Computed values

Crystal  Symmetry  Case  Functional  Result
orthorhombic MgPdIn  Pnma  -  r2SCAN  density 7.32 g/cm³; energy above competing phases 11 meV/atom; cohesive energy 3.27 eV/atom; states at Fermi level 0.32 per eV per atom
monoclinic CaHf3S6  C2/m  wavelength: 633, thickness: 10  PBEsol  least plasma energy over polarisations 1.50 eV; ratio of the second-greatest to the greatest of the three principal plasma energies 1; width of the clear window above the lowest plasmon 0.64 eV; reflectance at 633 nm 18 %; plasmonic quality −ε1/ε2 at 633 nm 0.00; lightness L* 59
tetragonal NaTl2TaTe4  I-42m  -  r2SCAN+rVV10  static permittivity 20.8
monoclinic Rb2Bi2S3F2  C2/m  -  r2SCAN+rVV10  density 5.39 g/cm³; energy above competing phases -2 meV/atom; cohesive energy 3.55 eV/atom